{"compound": "Sc₅BTe₄", "space_group": "I4/m", "method": "DFT (r2SCAN)", "nearest neighbours (Sc–B) [Å]": 2.35, "nearest neighbours (Sc–Te) [Å]": 2.91}
{"compound": "AuCu3-type ThSn₃", "space_group": "Pm3̄m", "method": "DFT (r2SCAN)", "remark": "metallic, and in good metals electrons carry most of the heat", "bulk over shear modulus": 2.59, "longitudinal sound speed [km/s]": 3.51, "transverse sound speed [km/s]": 1.77, "mean sound speed [km/s]": 1.98, "Debye temperature [K]": 198, "minimum lattice thermal conductivity [W/(m K)]": 0.44}
{"compound": "gold scandium selenide (AuSc₆Se₅)", "space_group": "C2/m", "method": "DFT (r2SCAN)", "elastic constant (C44) [GPa]": 63.0, "elastic constant (C55) [GPa]": 62.7, "elastic constant (C66) [GPa]": 48.2, "elastic constant (C15) [GPa]": -18.1, "elastic constant (C25) [GPa]": 18.8, "elastic constant (C35) [GPa]": -0.3}
{"compound": "Cu2NiF6", "space_group": "C2/c", "method": "r²SCAN+U", "volume [Å³/atom]": 11.4}
{"compound": "Sc3C2", "space_group": "R-3c", "method": "DFT (r2SCAN)", "bulk modulus [GPa]": 131}
{"compound": "Sr-Al compound Sr₃Al₄", "space_group": "Immm", "method": "DFT (r2SCAN)", "colour CIELAB (L*)": 73, "colour CIELAB (a*)": 5, "colour CIELAB (b*)": 1, "colour CIELAB (C*)": 5}
{"compound": "Tl₂FeCl₂F₂", "space_group": "C2/m", "method": "hybrid DFT (HSE06)", "sizes of the largest moments within atomic spheres (Fe) [μB]": 3.37}
{"compound": "orthorhombic barium metagermanate", "method": "r²SCAN with spin–orbit coupling", "r2SCAN gap with the coupling [eV]": 4.38}